Simulation summary

amorphous InGaZnO4 quenched at 3 K/ps, Zn atom (bonded to 4 O; 3.24 Å from the defect) at interstitial H (charge +1; as a hydroxyl; nearest metals Ga at 2.3 Å, Zn at 2.4 Å, Zn at 2.5 Å, Ga at 2.6 Å and Zn at 3.2 Å); r²SCAN (remark: such values missed their lab check; a learned potential made the glass); ⁶⁷Zn NQCC (C_Q): 15.0 MHz; asymmetry parameter η of the electric field gradient tensor: 0.73